Computed values

At the r2SCAN+rVV10 level, the band of the umbrella of CH3 bonded to Si (8 modes per cell) on α-cristobalite SiO2(101) with 4.9 Si-CH3 per nm² (1.6 nm² cell) (remark: such values missed their lab check in r2SCAN+rVV10) shows an ω_harm (intensity-weighted mean) of 1280 cm-1 and a harmonic frequency with H replaced by D of 1026 cm-1.
According to rev-vdW-DF2, the band of the Ga-O stretch of O bonded to Ga and W (mixed with the W-O stretch of O bonded to Ga and W; one mode per cell) at the reacting site after the step O-H* + O-WF5* → (O)2WF4* + HF (earlier: WF6 binds at O-H and loses F as HF) on amorphous InGaZnO4 surface carrying 6.9 × 10¹⁴ OH/cm² (1.2 nm² cell) (remark: such values missed their lab check in r2SCAN+rVV10; one small patch, and a learned potential made the glass; the product may have lower forms) has a band position (harmonic approximation) of 476 cm-1.